Simulation summary

According to r2SCAN meta-GGA, Ru<sub>3</sub>Ta (I4/mmm) has a θ<sub>D</sub>^el of 431.2 K.
At the GGA-PBEsol level, CdAg<sub>2</sub>SiS<sub>4</sub> (I-42m) shows a θ<sub>D</sub>^el of 238.4 K.
At the r2SCAN meta-GGA level, Cd<sub>2</sub>Pb<sub>4</sub>Se<sub>5</sub>Te (P-3m1) shows a θ<sub>D</sub>^el of 196.9 K.
According to PET-OMat-S (machine-learned potential), rutile NbO<sub>2</sub> (P4<sub>2</sub>/mnm) has a θ<sub>D</sub>^el of 591.2 K. Experimentally, NbO2 (low-temperature phase (distorted rutile), I41/a) has a Debye temperature of 596 K (from elastic constants).
According to GGA-PBEsol, SnCaC<sub>2</sub>O<sub>6</sub> (R-3) has a θ<sub>D</sub>^el of 374.7 K.
According to HSE06 hybrid DFT, FeGa<sub>3</sub>La<sub>4</sub>O<sub>12</sub> (P-1) has a θ<sub>D</sub>^el of 514.1 K.
At the MACE-MPA-0 (machine-learned potential) level, WIr2Co (P4/mmm) shows a θ<sub>D</sub>^el of 455.3 K.
According to r2SCAN meta-GGA, hexagonal NiSe (P6<sub>3</sub>/mmc) has a θ<sub>D</sub>^el of 243.4 K.
At the BEEF-vdW level, CdLaPS (R-3m) shows a θ<sub>D</sub>^el of 252.3 K.
At the r2SCAN meta-GGA level, GeSi<sub>5</sub>C<sub>6</sub> (P-4m2) shows a θ<sub>D</sub>^el of 1081 K.
At the GGA-PBEsol level, Ac<sub>2</sub>SeTeF<sub>2</sub> (P-3m1) shows a θ<sub>D</sub>^el of 260.3 K.
At the GGA-PBEsol level, BiBa<sub>2</sub>I (R-3m) shows a θ<sub>D</sub>^el of 136.3 K.
At the GGA-PBEsol level, ordered PbS<sub>0.5</sub>Te<sub>0.5</sub> (C2/m) shows a θ<sub>D</sub>^el of 196.6 K.
At the GGA-PBEsol level, PtNb<sub>8</sub> (Fmmm) shows a θ<sub>D</sub>^el of 346.1 K.
At the BEEF-vdW level, WN<sub>2</sub> (R-3m) shows a θ<sub>D</sub>^el of 361.0 K.
At the r2SCAN meta-GGA level, TiNbPd4 (C2/m) (on the lattice of TiVPd4) shows a θ<sub>D</sub>^el of 344.8 K.